Sc3GaO (Pm-3m) by v2-sregTM -> density of states within about 0.4 eV of the Fermi level 0.646 states/eV per atom
NbO5V (P2_1/m), (010) facet, 5.5 Å thick layer by r²SCAN -> computed smallest direct gap 2.652 eV
CaPbF6 (Fm-3m), In substituting for Pb, 1 in 4 by LC-ωPBE -> computed widest gap near the Fermi level 6.516 eV, computed gap between filled and empty levels 4.672 eV, net spin moment of the cell 1 μB, largest spin moment on one atom 0.154 μB
S5Se3Sn3Ti (P1), neutral vacancy on the selenium sublattice (V_Se) (site 2 of 3), pure-element reservoirs, 24-atom supercell by r2SCAN-L (remark: doubtful: it includes the strain energy of another functional's geometry) -> formation energy 1.30 eV
Al2InN4Sc (Pmm2), cadmium-for-aluminum substitution (Cd_Al) (site 1 of 2), site fraction 1/8 by r²SCAN (remark: doubtful) -> net spin moment of the cell 0.407 μB, largest spin moment on one atom 0.064 μB
Cu2IrSc4Zn (R-3m), neutral vacancy on the zinc sublattice (V_Zn), pure-element reservoirs, 32-atom supercell by PET-OMat-S (machine-learned potential) -> formation energy 1.31 eV
Cl4CrRb2 (I4/mmm) by PBEsol+DMFT -> computed band gap 0.74 eV
InMgScZn (F-43m), lithium-for-magnesium substitution (Li_Mg), site fraction 1/8 by r²SCAN -> lattice constant a 6.814 Å, mean distance from the doped site to its 8 nearest neighbours 2.874 Å, change in volume per atom -0.626 %
CrRh3 (Pm-3m), molybdenum-for-chromium substitution (Mo_Cr), site fraction 1/8 by HSE06 -> substitution energy -0.48 eV
Ge3HfLa (P6_3/mmc), (11-20) facet, 12.8 Å thick layer by r2SCAN+SOC -> work function 4.18 eV
Ca3Cu2O5 (Immm) by r2SCAN-L -> density of states within about 0.4 eV of the Fermi level 0.193 states/eV per atom
Co2HfSc (P4/mmm), (110) facet, 6.6 Å thick layer by r²SCAN -> magnetic moment 0.32 μB/atom